DFT results

With HSE06 (relaxed in HSE06), we obtain for F on O's site in amorphous InGaZnO4 of low density (4.75 g/cm³) (at an O site originally bonded to Ga at 1.83 Å, In at 2.10 Å, In at 2.21 Å) (remark: a learned potential made the glass; not checked against measurements; one site in one model) an energy of reaction of ½F2 with the oxygen vacancy of charge 0 to give a filled site of charge +1 (Fermi level at the bottom of the conduction band, negative if energetically favourable) of -3.55 eV and an energy of reaction of ½F2 with the oxygen vacancy of charge +2 to give a filled site of charge +1 (Fermi level at the bottom of the conduction band, negative if energetically favourable) of -5.15 eV.
Calculations on substitutional S on the O site in α-quartz silicon dioxide [P3_221] (charge +1, spin 1/2, about C1 symmetry) with DD-PBE0 on HSE06 geometries yield a spin population summed over all O atoms of 0.14 electrons, a spin population summed over all S atoms of 0.87 electrons and a spin population summed over all Si atoms of -0.01 electrons.